{"compound": "O-site N in amorphous In-Ga mixed oxide ([In]:[Ga] = 2:1)", "system": "oxygen site, original nearest neighbors: Ga 1.90 Å, In 2.03 Å, In 2.18 Å", "method": "DD-PBE0", "remark": "a learned potential made the glass; not checked against measurements, and a related check on crystals missed; a single hole may be bound too weakly; one site in one model", "charge-state transition level (+/0) under the CBM [eV]": 0.50, "charge-state transition level (0/-) under the CBM [eV]": 0.37, "charge-state transition level (+/0) referenced to the VBM [eV]": 2.67, "charge-state transition level (0/-) referenced to the VBM [eV]": 2.80}
{"compound": "monolayer H-MoTe2 on a polar monolayer of α-In2Se3-type Ga2S3", "system": "1×1 on 1×1 cells, the polar layer strained to fit, the polar layer's dipole towards H-MoTe2, which lies on its fourfold side", "method": "optB86b-vdW", "remark": "not checked against measurements", "binding energy per area between adjacent layers [meV/Å^2]": 22.19, "vertical distance between the nearest atomic planes of adjacent layers [Å]": 3.300, "ΔV (vacuum above minus vacuum below) [V]": 1.470}
{"compound": "gaseous TeCl(OEt)⁺", "system": "doublet, cation of: chloro(ethoxo)tellurium", "method": "ωB97X-D3(BJ)", "ZPE [eV]": 1.960}
{"compound": "α-Al2O3(0001) (hydroxylated, terminal OH: 5.1 nm⁻², bridging OH: 5.1 nm⁻²)", "system": "band of the bend of OH bonded to three Al (the higher in wavenumber of 2 such; 7 modes per cell), 1.4 nm² supercell", "method": "GGA-PBEsol", "remark": "not checked against measurements", "absolute IR intensity A per cell (E-field perpendicular to the surface) [km/mol]": 200}